Computed values

[r²SCAN] CuMg14Y (P-6m2): imaginary part of the interband dielectric function at 3 eV = 5.9, imaginary part of the interband dielectric function at 5 eV = 1.3
[r²SCAN] IrRh2Nb3 (P4/mmm): imaginary part of the interband dielectric function at 0.5 eV = 49, imaginary part of the interband dielectric function at 0.75 eV = 29, imaginary part of the interband dielectric function at 1 eV = 20, imaginary part of the interband dielectric function at 1.25 eV = 15, imaginary part of the interband dielectric function at 1.5 eV = 17, imaginary part of the interband dielectric function at 2 eV = 32
[r²SCAN] Tb5Si3B (P6_3/mcm): imaginary part of the interband dielectric function at 3 eV = 12, imaginary part of the interband dielectric function at 5 eV = 10
[r²SCAN] Al5InLa5 (P-6m2): imaginary part of the interband dielectric function at 3 eV = 13, imaginary part of the interband dielectric function at 5 eV = 6.8
[r²SCAN] Au3Pd2Mg2 (C2/m): imaginary part of the interband dielectric function at 3 eV = 8.0, imaginary part of the interband dielectric function at 5 eV = 4.8
[r²SCAN] GaRuY (Pnma): imaginary part of the interband dielectric function at 0.5 eV = 65, imaginary part of the interband dielectric function at 0.75 eV = 38, imaginary part of the interband dielectric function at 1 eV = 29, imaginary part of the interband dielectric function at 1.25 eV = 28, imaginary part of the interband dielectric function at 1.5 eV = 28, imaginary part of the interband dielectric function at 2 eV = 20
[r²SCAN] SrCuZnGa2 (I-4m2): imaginary part of the interband dielectric function at 0.5 eV = 56, imaginary part of the interband dielectric function at 0.75 eV = 27, imaginary part of the interband dielectric function at 1 eV = 16, imaginary part of the interband dielectric function at 1.25 eV = 16, imaginary part of the interband dielectric function at 1.5 eV = 15, imaginary part of the interband dielectric function at 2 eV = 13
[r²SCAN] Au3PdLa (P2_1/m): imaginary part of the interband dielectric function at 3 eV = 12, imaginary part of the interband dielectric function at 5 eV = 8.2